Calculated properties

[r²SCAN+rVV10] (-111)-oriented monoclinic HfO2 after surface hydroxylation (2.3 × 10¹⁴ terminal and 2.3 × 10¹⁴ bridging OH groups/cm²), surface O atom (bonded to 3 Hf, and to Hf of the adsorbate; 1.3 Å below the adsorbate-free surface's top heavy atom) beside the adsorbed product of the step O-Hf(NMe2)3* → O-HfH(NMe2)2* + MeN=CH2 (earlier: Hf(NMe2)4 binds at O-H and loses NMe2 as HNMe2), coverage 0.76 × 10¹⁴ cm⁻² (remark: the product may have lower forms): d_min(O–Hf) = 2.19 Å, maximum O–Hf bond length = 2.30 Å, oxygen–hafnium bond distance to the adsorbate = 2.14 Å